## MgCa3O4 [P4/mmm]
HLE17 results
calculated largest Eg near the Fermi energy: 4.625 eV
calculated occupied-unoccupied gap: 4.625 eV

## MoWTa [Fmm2]
rev-vdW-DF2 results
remark: doubtful: it includes the strain energy of another functional's geometry
ΔHf: -0.1 eV atom⁻¹

## GaPtZr [P-62m]
DFT-PBEsol results
ΔHf: -1.0 eV atom⁻¹

## Au3Pt12V [P4/mmm], neutral gold vacancy (site 2 of 2), periodic cell with 32 atoms
DFT-PBEsol results
remark: doubtful
M_tot per cell: 0.225 Bohr magnetons

## Tl2ReBr6 [C2/m], sheet, 1 layer
DFT-HSE06 results
remark: not the ground state; doubtful: it includes the strain energy of another functional's geometry
ΔHf: -0.7 eV atom⁻¹

## FeK2GeTe4 [I-42m]
r2SCAN+rVV10 results
maximum spin magnetic moment on a single atom: 3.501 Bohr magnetons

## RuPtNi2Al2 [P4mm], (110) surface, 9.9 Å film
DFT (LDA) results
electron work function: 5.0 eV

## cubic double perovskite NbAlSr2O6, selenium incorporated on the niobium sublattice, substituted fraction x = 1/4
r2SCAN+D3(BJ)-ATM results
M_tot per cell: 1 Bohr magnetons
maximum spin magnetic moment on a single atom: 0.161 Bohr magnetons

## perovskite InGdO3
DFT-HSE06 results
maximum spin magnetic moment on a single atom: 6.926 Bohr magnetons

## InPtTi6 [Pm-3], neutral oxygen at an interstitial site, 32-atom supercell, referenced to the pure elements
DFT-r2SCAN results
defect formation energy: -4.4 eV

## Ta2RuNiSi2 [R3m], (11-20) surface, 4.1 Å film
DFT-HSE06 results
calculated lowest direct bandgap: 0.237 eV

## Ti4CO5 [P-1], hafnium incorporated on the titanium sublattice (next to 1 C and 5 O), substituted fraction x = 1/12
DFT-r2SCAN results
remark: doubtful: the cell may not be fully relaxed
unit-cell edge length a: 3.010 Å
b: 5.905 Å
unit-cell parameter c: 6.572 Å
⟨dNN⟩ (dopant site, 6-fold coordination): 2.115 Å
change in average atomic volume: 0.641 %

## SnLa5Te4 (110) [I4/m], 14.4 Å thick film
DFT-r2SCAN results
surface energy per unit area: 0.6 J m-2

## MoZrSi (001) [Pnma], 8.2 Å thick film
optB88-vdW results
electron work function: 4.4 eV

## Sn2Pd4La (100) [P42/mnm], 8.0 Å thick film
DFT-HSE06 results
near-Fermi-level density of states (DOS, window half-width ≈ 0.2 eV): 0.370 states/eV per atom

## sodalite-type Al6Sr4O12S, tin incorporated on the aluminum sublattice, substituted fraction x = 1/12
RS-DDH results
calculated largest Eg near the Fermi energy: 2.886 eV
calculated occupied-unoccupied gap: 2.195 eV
M_tot per cell: 1 Bohr magnetons
maximum spin magnetic moment on a single atom: 0.121 Bohr magnetons